Simulation summary

Q: What does r2SCAN+rVV10 give for a surface O atom (bonded to H and Ga, and to Ru of the adsorbate; donating an H bond to O; 0.4 Å below the adsorbate-free surface's top heavy atom) beside intact adsorbed RuO4 on non-crystalline InGaZnO$_{4}$ carrying 6.9 OH per nm² of surface (θ = 0.86 nm⁻²) (remark: one small patch, and a learned potential made the glass; the surface is metastable, as it has a lower form)?
A: The bonded O–H distance is 0.97 angstrom, the bonded O–Ga distance is 1.83 angstrom, the surface–adsorbate O–Ru bond length is 2.38 angstrom and the H···acceptor distance of the hydrogen bond donated to O is 1.97 angstrom.

Q: What does DFT (r2SCAN) give for an O atom (bonded to 1 In and 2 Ga at 1.83 to 2.11 Å) in amorphous In-Ga oxide (In:Ga = 1:1) (defect-free, quenched sample 1) (remark: such values missed their lab check; a learned potential made the glass)?
A: The ¹⁷O quadrupole coupling constant (C_Q) is 5.83 MHz and the EFG asymmetry parameter η is 0.47.

Q: What does r2SCAN+rVV10 give for Ti(OiPr)4 adsorbed on bare Ru(0001) (molecular adsorption, coverage 0.63 nm⁻²) (remark: this method missed its lab check)?
A: The adsorption energy, defined as E(adsorbate/surface) − E(surface) − E(free adsorbate) is -3.31 eV.

Task: estimate the PBEsol (partly with r2SCAN force constants) + T-matrix and Boltzmann transport result for a $\mathrm{Sn_{B}}$ center in cubic AsB (space group No. 216) (charge state +1, free-carrier scattering neglected, defect concentration 1 × 10²⁰ cm⁻³) (remark: the same calculation in r2SCAN missed its lab check on dopants that give free carriers; from a small supercell, whose images affect the defect strongly).
Answer: average defect scattering rate of 1.5 THz phonons from the force-constant difference alone 0.16 ns⁻¹, average defect scattering rate of 2 THz phonons from the force-constant difference alone 0.58 ns⁻¹, average defect scattering rate of 3 THz phonons from the force-constant difference alone 6.3 ns⁻¹, average defect scattering rate of 4 THz phonons from the force-constant difference alone 97 ns⁻¹, average defect scattering rate of 6 THz phonons from the force-constant difference alone 46 ns⁻¹ and average defect scattering rate of 8 THz phonons from the force-constant difference alone 29 ns⁻¹

Task: estimate the rev-vdW-DF2//r2SCAN+rVV10 result for the removal of one surface atom as SiCl4(g) on Si0.5Ge0.5(100)-(2×1), with one H on each dimer atom, after replacing 6.5 H per nm² by Cl (1.23 nm² cell) (remark: not checked against measurements; an upper bound; one random arrangement of the alloy).
Answer: minimum removal energy over the sites sampled, any ligands coming from the surface 2.67 eV

Q: What does r2SCAN on r2SCAN+rVV10 geometries give for a free-standing (111) film of 5 cation layers cut from rhombohedral (R3) HfO2 (indexed on a 5.1 × 5.1 × 5.1 Å cell, with 2 H2O taken up on each face per 44 Å² cell, faces named by its polarization as cut) (remark: not checked against measurements; the film left that phase as it relaxed, and what it became depends on the search)?
A: The slab energy in excess of the bulk crystal and free H$_{2}$O at 0 K, divided by the total area of both surfaces is -0.012 J/m² and the relative energy (references: bulk monoclinic P21/c and free H$_{2}$O, 0 K) is 200.3 meV per cation.

Q: What does r2SCAN with HSE06 band edges give for a $\mathrm{Bi_{Ta}}$ center in B-O$_{5}$Ta$_{2}$ (space group No. 15)?
A: The zero-phonon line (ZPL) for hole capture at q = -1 is 2.48 eV, the structural relaxation energy after a defect of charge -1 captures a hole is 0.93 eV, the ⟨ħω⟩ (h⁺ capture, initial q = -1) is 70 meV, the lower bound on the Huang–Rhys factor S for hole capture in charge state -1 is 13.3, the classical energy barrier for hole capture by multiphonon emission at charge -1 is 0.64 eV and the emission linewidth at room temperature for hole capture by the -1 charge state is 0.64 eV.

Q: What does HSE06 on r2SCAN+rVV10 geometries give for erbium-doped HfO$_{2}$ in the polar Pca2_1 phase, Er on 6.25% of cation sites with compensating V_O on 1.56% of O sites (fully relaxed, one Hf$_{30}$Er$_{2}$O$_{63}$ SQS, lowest unconstrained polarization switching pathway found for 32 f.u.) (remark: 4f levels left out)?
A: The calculated VBM–CBM gap (at the transition state) is 4.88 eV.

Q: What does DD-PBE0 on r2SCAN geometries give for Ru interstitial in a-Si$_{4}$O$_{5}$N$_{2}$ (charge state +3, E$_{F}$ at midgap, averaged over the lowest-energy site of each cell) (remark: not checked against measurements; a learned potential made the glass)?
A: The dissolution energy with respect to a free Ru atom is 2.51 eV.

Q: What does PBEsol (partly with r2SCAN force constants) + T-matrix and Boltzmann transport give for a $\mathrm{Mg_{Ga}}$ center in wurtzite GaN (charge state -1, free-carrier scattering neglected, defect concentration 1 × 10²⁰ cm⁻³) (remark: the same calculation in r2SCAN missed its lab check on dopants that give free carriers)?
A: The average phonon-defect scattering rate at 1 THz due to the mass difference only is 0.020 ns⁻¹, the average phonon-defect scattering rate at 1.5 THz due to the mass difference only is 0.099 ns⁻¹, the average phonon-defect scattering rate at 2 THz due to the mass difference only is 0.31 ns⁻¹, the average phonon-defect scattering rate at 3 THz due to the mass difference only is 1.5 ns⁻¹, the average phonon-defect scattering rate at 4 THz due to the mass difference only is 5.6 ns⁻¹ and the average phonon-defect scattering rate at 6 THz due to the mass difference only is 40 ns⁻¹.

Q: What does r2SCAN+rVV10 give for the reaction APTES → SiC9H23NO3(H)* (in which the surface's O-H bond parts, with what it took from the surface in brackets; APTES = (3-aminopropyl)triethoxysilane) on non-crystalline SiO$_{2}$ with 4.1 surface OH groups per square nanometer (1.45 nm² surface unit cell) (remark: one patch of a glass that a learned potential made; the slab has a lower form)?
A: The newly formed N-H bond length in the product is 1.11 angstrom.

Task: estimate the transition-state theory on RPBE//r2SCAN+rVV10 result for the reaction H2S(g) → SH* + H* (dissociative adsorption) at the two atoms of one dimer (bare Si and bare Si) on clean Si(001)-(2×1) (surface cell area 2.36 nm²) (remark: r2SCAN+rVV10 missed its lab check on barriers).
Answer: log10 k$_{ads}$→TS (k in s⁻¹) at 400 °C 11.6, log10 k$_{ads}$→TS (k in s⁻¹) at 600 °C 11.8, log10 k$_{ads}$→TS (k in s⁻¹) at 800 °C 12.0 and log10 k$_{ads}$→TS (k in s⁻¹) at 1000 °C 12.1

Task: estimate the HSE06+rVV10 on r2SCAN+rVV10 geometries result for one bismuth atom on an unsupported 1H-WSe$_{2}$ monolayer with two neighbouring columns of selenium removed (remark: the same calculation in r2SCAN+rVV10 missed its lab check).
Answer: depth of the deepest binding site below the free-atom energy (positive if bound) 3.34 eV, E$_{TS}$ − E$_{free}$ atom for penetration through the sheet -1.44 eV, ΔE$_{min}$ (ref. adatom on pristine sheet) -3.00 eV and energy at the top of the pass-through path measured from the adatom state on the pristine monolayer -1.10 eV

Q: What does transition-state theory on rev-vdW-DF2//r2SCAN+rVV10 give for HfCl4 adsorbed on a full inhibitor layer of acetylacetone (enol) (bound by Hacac + OH* → C5H7O2* + H2O; 3.0 per nm²) on hydroxylated monoclinic ZrO2(-111), with 4.5 bridging OH per nm² (1.33 nm² cell, gas at 10 Pa) (remark: not checked against measurements; the adsorbed precursor has a lower state, perhaps behind a barrier; with estimated vibrations)?
A: The log10 of the equilibrium fractional coverage by the intact molecule at 250 °C, ignoring reactions is -10.4.

Q: What does DFT (PBEsol) give for Gd-doped tetragonal (P42/nmc) HfO$_{2}$ with Gd on 6.25% of cation sites and compensating vacancies on 1.56% of O sites (relaxed lattice parameters and positions (zero stress), one Hf$_{30}$Gd$_{2}$O$_{63}$ SQS, no configurational averaging) (remark: not checked against measurements; the cell is held, and may deform if free)?
A: The mean optical dielectric constant is 5.14.

Task: estimate the PBE0-D3(BJ)/SMD//B3LYP-D4 result for the aqueous wet-etch step in which H$_{3}$PO$_{4}$ breaks the Ge-H bond of GeH(GeH$_{3}$)$_{2}$-H (a cluster model for germanium) (3 extra explicit H2O, [etchant] = 1 M, direct route, no adduct) (remark: this method missed its lab check; ωB97M-V's barriers for Ge and SiGe are far above those from measured etch rates).
Answer: activation free energy at 25 °C (largest rise from the reactants or any earlier minimum) 144.2 kJ mol⁻¹ and log10 of the pseudo-first-order Eyring rate constant per bond in s⁻¹ at 25 °C and 1 mol/L etchant -12.5